PBE gives Al2PAs (R3m) a volume of 22.2 Å³ per atom.
PET-OMAD-S (machine-learned potential) predicts that FePdAs2Se2 (P21) has a volume of 16.7 Å³ per atom.